Calculated properties

crystal; space group; functional; remark; result
titanium iridium nitride Ti3IrN; Pm-3m, #221; r2SCAN meta-GGA; -; "average Bader volume per Ti atom 9.4 Å^3; average Bader volume per Ir atom 28.5 Å^3; average Bader volume per N atom 10.6 Å^3"
Y3Ni6Ga2; Im-3m; r2SCAN meta-GGA; -; "real relative permittivity (n² − k²) at 633 nm -14; imaginary part of the dielectric function at 633 nm 25"
CrFeCoNi intermetallic; Pm, #6; r2SCAN meta-GGA; -; "Cr 3d partial density of states at the Fermi level per eV per Cr atom 0.61; Fe 3d partial density of states at the Fermi level per eV per Fe atom 0.66; Co 3d partial density of states at the Fermi level per eV per Co atom 0.66; Ni 3d partial density of states at the Fermi level per eV per Ni atom 0.52"
Mg5Al intermetallic; P-62m, #189; r2SCAN meta-GGA; -; "modulus of rigidity 18.2 GPa; Young's modulus (Y) 48.1 GPa; Poisson ratio 0.32; ρ 1.93 g/cm^3; bulk modulus 44.5 GPa; universal anisotropy factor AU 0.09"
K3HBrCl; P2_1/m, #11; r2SCAN+rVV10; -; "dNN(K–H) 2.67 Å; dNN(K–Cl) 3.11 Å; dNN(K–Br) 3.29 Å"
Bi2Ge3O9; P6_3/m, #176; r2SCAN meta-GGA; -; incompressibility 50 GPa
Ti3Mo2Au intermetallic; P4/mmm, #123; r2SCAN meta-GGA; -; "dNN(Ti–Mo) 2.67 Å; dNN(Ti–Au) 2.84 Å"
Cu6PS5Br; R3c; r2SCAN meta-GGA; -; "bulk modulus divided by modulus of rigidity 2.41; vl 4.93 km/s; transverse wave speed cT 2.55 km/s; average sound speed v_avg 2.85 km/s; θD 328 K; minimum lattice thermal conductivity κ_min 0.83 W/m-K"
AgAsS2; P2_1/c, #14; r2SCAN+rVV10; -; "electron effective mass along a direction 16° from [001] 0.20 m₀; me* along b 0.47 m₀; conduction-band effective mass 16° off the bc-plane normal 0.57 m₀"
CeSeCl; P21/c; HSE06 hybrid DFT; -; calculated energy band gap 3.18 eV
Ca2Pd7 intermetallic; R-3m, #166; r2SCAN meta-GGA; -; "average Bader volume per Ca atom 13.6 Å^3; average Bader volume per Pd atom 19.5 Å^3"
lanthanum nickel palladium arsenide La2NiPd4As3; P-4m2, #115; r2SCAN meta-GGA; -; "d(log moment)/d(log volume) 2.86; bulk modulus 118 GPa"
C7H11MnN5O7; P-1, #2; r2SCAN+rVV10 shifted to the HSE06 gap; -; "direct optical absorption onset E_onset at 1 μm⁻¹ 3.94 eV; calculated absorption onset relative to the band gap 0.11 eV; direct optical absorption onset E_onset at 10 μm⁻¹ 5.42 eV; direct optical absorption coefficient α at λ = 589 nm 0.00 per μm; ideal solar cell efficiency for a 0.5 μm thick absorber with direct absorption only 0.1 %"
Li3NdSe3; R-3; r2SCAN meta-GGA; 4f levels left out; "convex hull distance ΔE_hull 14 meV atom⁻¹; ρ 4.08 g/cm^3"
C8H2O4F4·2H2O; P2_1/c, #14; r2SCAN+rVV10; -; "dNN(H–O) 0.97 Å; dNN(C–O) 1.23 Å; dNN(C–F) 1.33 Å; NN C–C separation 1.38 Å"
barium palladium osmium oxide Ba2PdOsO6; C2/m, #12; r2SCAN meta-GGA; -; "mean net atomic charge of Ba from Bader analysis 1.59 e; mean net atomic charge of Pd from Bader analysis 0.89 e; mean net atomic charge of Os from Bader analysis 2.52 e; mean net atomic charge of O from Bader analysis -1.10 e"